Calculated properties

* Ni$_{3}$Sc$_{2}$Ge$_{4}$ in Cmce, no. 64: r2SCAN meta-GGA cell volume per atom 15 Å³ per atom
* Ru$_{2}$MnW in Fm-3m, no. 225: r2SCAN meta-GGA interband part of Im ε(ω) at a photon energy of 3 eV 36, interband part of Im ε(ω) at a photon energy of 5 eV 14
* Cr$_{3}$Se$_{4}$ in P-3m1, no. 164: r2SCAN+rVV10 net magnetization 0.84 T, spin polarization of the density of states at the Fermi level 100 %
* Lu$_{2}$CI$_{2}$ in P-3m1, no. 164: r2SCAN with spin–orbit coupling valence-band spin splitting Δ$_{v}$ 0.00 meV, α (VB spin splitting) 0.00 eV Å, magnitude of the conduction-band spin splitting 0.00 meV, CB spin-splitting coefficient α 0.00 eV Å
* Sc3Zr4Ti in Pmm2: r2SCAN meta-GGA D(E$_{F}$) 1.08 per eV per atom
* C$_{11}$H$_{16}$NO$_{5}$P in P2$_{1}$, no. 4: r2SCAN+rVV10 n(O 2p) per atom summed over filled states 4.9, occupied O 2p band center relative to the valence band maximum -3.62 eV, n(N 2p) per atom summed over filled states 3.9, occupied N 2p band center relative to the valence band maximum -7.40 eV
* Ag$_{4}$CuCa$_{5}$ in P4/mmm, no. 123: r2SCAN meta-GGA σ$_{abs}$/V for a small spherical nanoparticle in water at λ = 400–700 nm 45 μm²/μm³, σ$_{abs}$/V for a small spherical nanoparticle in water at λ = 700–1350 nm 7.9 μm²/μm³
* GaRh$_{3}$Ca$_{2}$Ge$_{4}$ in P-4m2, no. 115: r2SCAN meta-GGA σ$_{abs}$/V for a small spherical nanoparticle in water at λ = 400–700 nm 26 μm²/μm³, σ$_{abs}$/V for a small spherical nanoparticle in water at λ = 700–1350 nm 5.2 μm²/μm³
* Fr$_{2}$PoBr$_{6}$ in Fm-3m, no. 225: HSE06 hybrid DFT calculated minimum direct band gap 3.47 eV, calculated SOC-corrected band gap 2.38 eV, calculated smallest same-k valence-to-conduction gap with SOC 2.69 eV
* Sr2Zn3Al4Sn in P-4m2: r2SCAN meta-GGA average interband dielectric loss factor ε″ over the 800–2500 nm band 25
* CsAlGeO4 in Imm2: r2SCAN meta-GGA cell volume per atom 17 Å³ per atom
* PuBaO$_{4}$ in Pbcm, no. 57: r2SCAN+U Pu-site μ$_{spin}$ magnitude (incl. SOC) 1.72 μB, net spin magnetic moment including spin–orbit interaction 1.89 μB per formula unit
* VCoPt14 in P4/mmm: r2SCAN meta-GGA net spin moment 0.2 Bohr magnetons per atom
* LaAu2InGe in P4/nmm: r2SCAN meta-GGA In quadrupolar coupling constant C$_{Q}$ (absolute value) 105 MHz, highest pure quadrupole resonance frequency of indium 17.5 MHz, electric field gradient V$_{zz}$ at Ge 1.95 ×10²¹ V/m², (V$_{xx}$ − V$_{yy}$)/V$_{zz}$ at the Ge site 0.00, Ge quadrupolar coupling constant C$_{Q}$ (absolute value) 9.25 MHz, highest pure quadrupole resonance frequency of germanium 1.54 MHz
* TiU$_{2}$S$_{5}$ in Pnma, no. 62: r2SCAN meta-GGA occupied S 3p band centre relative to E$_{F}$ -3.99 eV
* UNiTlTe$_{3}$ in Cmcm, no. 63: r2SCAN+rVV10 net spin moment 0.0 Bohr magnetons per atom
* CoCdTl$_{2}$F$_{6}$ in P2/m, no. 10: r2SCAN+U separation of the two highest valence bands in the VBM spin channel 0.03 eV
* SnSc$_{2}$C in R-3m, no. 166: r2SCAN meta-GGA elastic stiffness constant C$_{11}$ 200 GPa, elastic stiffness constant C$_{12}$ 62.0 GPa, elastic stiffness constant C$_{13}$ 42.8 GPa, elastic stiffness constant C$_{33}$ 201 GPa, elastic stiffness constant C$_{44}$ 55.7 GPa, elastic stiffness constant C$_{14}$ 7.3 GPa
* C17H15BrO in C2: r2SCAN+rVV10 n(Br 4p) per atom summed over filled states 5.0, occupied Br 4p band center relative to the valence band maximum -2.31 eV
* PdMnTlCl$_{6}$ in P1, no. 1: HSE06 hybrid DFT highest Mn on-site moment magnitude within atom-centered spheres 3.67 μB
* SrHfP$_{2}$O$_{8}$ in C2/c, no. 15: r2SCAN with spin–orbit coupling valence-band spin splitting Δ$_{v}$ 0.00 meV, α (VB spin splitting) 0.00 eV Å, magnitude of the conduction-band spin splitting 0.00 meV, CB spin-splitting coefficient α 0.00 eV Å
* Fe$_{6}$O$_{7}$F$_{5}$ in P1, no. 1: HSE06 hybrid DFT calculated minimum direct band gap 1.90 eV
* GaZnPtSr in R3m, no. 160: r2SCAN meta-GGA (remark: metallic, and in good metals electrons carry most of the heat) bulk/shear modulus ratio 2.46, longitudinal elastic wave velocity (v$_{l}$) 3.71 km s⁻¹, shear sound velocity 1.91 km s⁻¹, average speed of sound 2.14 km s⁻¹, Debye temperature θ$_{D}$ 225 K, minimum lattice thermal conductivity 0.52 W/m-K
* CuYBaTe$_{3}$ in P2$_{1}$/m, no. 11: r2SCAN+rVV10 hole mass along the b-axis 0.31 m_0, m*$_{h}$ (14° off [101]) 1.8 m_0, m*$_{h}$ (12° off [10−1]) 9.5 m_0
* Ir$_{2}$Ca$_{3}$C in C2/c, no. 15: HSE06 hybrid DFT calculated band gap 0.0 eV
* Co$_{2}$CsAs$_{2}$ in I4/mmm, no. 139: r2SCAN meta-GGA Co–As nearest-neighbor distance 2.29 Å, Cs–As nearest-neighbor distance 3.64 Å
* SrPbBi2TiNb2O12 in I4mm: r2SCAN meta-GGA cell volume per atom 13 Å³ per atom
* Ba$_{2}$Li$_{2}$SbAs in P-6m2, no. 187: r2SCAN with spin–orbit coupling spin-orbit split-off energy 0.47 eV, valence-band spin splitting Δ$_{v}$ 0.00 meV, magnitude of the conduction-band spin splitting 0.00 meV
* C7H5CaNO5 in P2_1/c: r2SCAN+rVV10 n(H 1s) per atom summed over filled states 0.6, occupied H 1s band center relative to the valence band maximum -5.61 eV
* UCs$_{3}$S$_{4}$ in P2/c, no. 13: r2SCAN+rVV10 DOS effective mass m$_{d}$* of the conduction band 20 m_0, effective density of states in the conduction band at room temperature 2.3e+21 per cm³, spacing of the two lowest conduction bands in the spin channel of the CBM 0.06 eV, m$_{dh}$* 15 m_0, VB effective density of states at room temperature 1.5e+21 per cm³, separation of the two highest valence bands in the VBM spin channel 0.44 eV
* MnBi$_{3}$K$_{3}$Se$_{8}$ in R-3m, no. 166: r2SCAN+rVV10 Mn-site μ$_{spin}$ magnitude (incl. SOC) 3.34 μB
* CuYSrSe$_{3}$ in P2$_{1}$/m, no. 11: r2SCAN+rVV10 shifted to the HSE06 gap static refractive index n(0) 2.51, high-frequency dielectric constant 6.28, refractive index at a wavelength of 589 nm 2.72, long-wavelength birefringence 0.087, Δn(589 nm) 0.142, E$_{onset}$ (direct absorption, α = 1/μm) 2.38 eV